DFT results

- CdMg7S6Se2 (P3m1, No. 156), +3% (0001) biaxial strain: hybrid DFT (HSE06) calculated energy band gap 3.38 eV
- D019 WCo3, +0.8% (10-10) biaxial strain: hybrid DFT (HSE06) calculated energy band gap 0.00 eV
- Sr2CoTaO6 (Fm-3m, No. 225): HSE12 calculated energy band gap 4.42 eV
- Mg4S2SeTe (P3m1, No. 156), -1% (0001) biaxial strain: AM05 calculated energy band gap 1.41 eV
- YOBr (R-3m): DFT (LDA) calculated energy band gap 3.46 eV
- α-diarsenic tritelluride (C2/m, No. 12): HSEsol calculated energy band gap 0.73 eV [expt.: band gap 1.0 eV (298 K)]
- C4Cl4S3 (P-1, No. 2), at 1.5 GPa: DFT (LDA) calculated energy band gap 1.33 eV
- Pb5MgSe6 (C2/m): hybrid DFT (HSE06) calculated energy band gap 1.32 eV
- RbLi3S2 (C2/m, No. 12): DFT (r2SCAN) calculated energy band gap 3.80 eV
- Mg3ZnSTe3 (R3m, No. 160): r²SCANh calculated energy band gap 2.49 eV
- Ga2Al8P4Sb5As (C2): DFT (PBEsol) calculated energy band gap 0.67 eV
- cubic barium metatitanate (Pm-3m, No. 221), -0.8% (001) biaxial strain: hybrid DFT (HSE06) calculated energy band gap 3.18 eV [expt.: unstrained BaTiO3 (Pm-3m): band gap 3.41 eV (thermal gap from high-temperature equilibrium conductivity (above 600 C), conductivity minimum vs PO2)]
- VWMoPd (P4mm), P4mm order with 43% unlike pairs: hybrid DFT (HSE06) calculated energy band gap 0.00 eV
- AlGeTaO6 (P42nm, No. 102), uniaxial strain ε = +2% along [001]: hybrid DFT (HSE06) calculated energy band gap 3.62 eV
- Cu4Hg2SnGeSe8 (Amm2): hybrid DFT (HSE06) calculated energy band gap 0.39 eV
- TiS2 (titanium disulphide) (P42/nmc, No. 137): B3PW91 calculated energy band gap 2.33 eV [expt.: TiS2 (C6 (CdI2 type), P-3m1): optical gap 0.7 eV (298 K, near-stoichiometric, slightly Ti-rich)]